Task: estimate the r²SCAN result for a sheet of ZrSe3 (zirconium triselenide) in No. 11 (2 layers).
Answer: ionization potential 5.46 eV

As measured, InAs (F-43m) has an ionisation energy of 5.31 eV (photothreshold).
Q: What does GGA-PBEsol give for a wurtzite indium(III) arsenide(11-20) slab in No. 186 (12.9 Å film)?
A: The ionization potential is 4.98 eV.

Q: What does HSEsol give for a (100) film of ZrO2 (zirconium dioxide) (about 7 Å thick)?
A: The ionization potential is 6.96 eV.

Task: estimate the GGA-PBEsol result for an InGaSb2(11-20) slab in No. 156 (9.1 Å film).
Answer: ionization potential 4.83 eV

Q: What does r2SCAN+rVV10 give for a sheet of CdCl2-type CoCl2 in R-3m (2 layers)?
A: The ionization potential is 6.87 eV.

Q: What does PBE0@PBE give for a SnSiC2(11-20) slab in No. 156 (6.7 Å film)?
A: The ionization potential is 5.85 eV.

Q: What does GGA-PBEsol give for a MgIn2HfO6(11-20) slab in No. 164 (3.5 Å film)?
A: The ionization potential is 6.23 eV.

Task: estimate the r²SCAN result for a SiGeO4(100) slab in No. 113 (8.7 Å film).
Answer: ionization potential 8.84 eV

Q: What does GGA-PBE give for a TiSnO4(100) slab in No. 119 (7.7 Å film)?
A: The ionization potential is 7.10 eV.

Task: estimate the GGA-PBEsol result for a Pb3Se2Te(110) slab in No. 139 (12.5 Å film).
Answer: ionization potential 4.45 eV

Task: estimate the AM05 result for the (010) surface of gamma-Y2Si2O7 in P21/c (10.8 Å film).
Answer: ionization potential 6.17 eV

Task: estimate the GGA-PBEsol result for the (100) surface of Li3GaAl2O6 in C2/m (4.3 Å film).
Answer: ionization potential 4.59 eV

Q: What does HSE06@PBE give for a sheet of Sn2SSe in No. 38 (1 layer) (remark: doubtful)?
A: The ionization potential is 4.61 eV.

Task: estimate the GGA-PBEsol result for the (010) surface of orthorhombic BaF2 in Pnma (8.2 Å film).
Answer: ionization potential 6.56 eV

Task: estimate the GGA-PBE result for the (100) surface of tetragonal SrHfO3 in I4/mcm (8.6 Å film).
Answer: ionization potential 6.00 eV

Task: estimate the GGA-PBE result for the (110) surface of YLuN2 in P4/mmm (4.7 Å film).
Answer: ionization potential 2.77 eV

Task: estimate the GGA-PBE result for the (11-20) surface of AuAsTe2 in P3m1 (4.7 Å film).
Answer: ionization potential 4.54 eV

Task: estimate the LDA result for a sheet of InGaSe2 in R3m (2 layers) (remark: doubtful).
Answer: ionization potential 5.96 eV

Q: What does r²SCAN give for a SnGe3(11-20) slab in No. 156 (4.2 Å film, hydrogen-capped)?
A: The ionization potential is 5.52 eV.

Task: estimate the GGA-PBEsol result for a Ga2SeS(100) slab in No. 31 (9.3 Å film).
Answer: ionization potential 5.30 eV

Task: estimate the r²SCAN result for an InAlPAs(11-20) slab in No. 160 (8.2 Å film).
Answer: ionization potential 5.56 eV

Task: estimate the GGA-PBEsol result for a NaNCO(11-20) slab in No. 160 (6.9 Å film).
Answer: ionization potential 6.26 eV

Task: estimate the GGA-PBEsol result for a GaAlNAs(11-20) slab in No. 156 (5.4 Å film).
Answer: ionization potential 5.09 eV

Task: estimate the GGA-PBE result for a sheet of Sc2Ge2S5 in No. 164 (2 layers).
Answer: ionization potential 5.94 eV

Task: estimate the revPBE+D3(BJ) result for a cubic lithium sulphide(111) slab (6.6 Å film).
Answer: ionization potential 4.72 eV

Task: estimate the r²SCAN result for a cubic palladium diselenide(100) slab (6.2 Å film).
Answer: ionization potential 5.32 eV

Task: estimate the HSE06@PBE result for an InGaS3(11-20) slab in No. 161 (9.5 Å film).
Answer: ionization potential 7.17 eV

Q: What does PBE+D3(BJ) give for a neutral Se antisite on the Ge site (Se(Ge)) in a sheet of GeSe2 (germanium diselenide) (36-atom cell)?
A: The ionization potential is 4.94 eV.

Q: What does GGA-PBE give for a S substitutional on Te (S(Te)) (next to 3 Bi) in a sheet of GeBi2Te4 (1 in 16) (remark: doubtful)?
A: The ionization potential is 4.75 eV.

Q: What does GGA-PBE give for a CdZnSeTe(11-20) slab in No. 156 (6.5 Å film)?
A: The ionization potential is 5.62 eV.

Q: What does GGA-PBE give for a (111) film of CdF2 (about 10 Å thick, with Cl for the outermost F)?
A: The ionization potential is 8.17 eV.

Q: What does GGA-PBEsol give for a sheet of 6H-cadmium(II) iodide in No. 164 (4 layers)?
A: The ionization potential is 6.25 eV.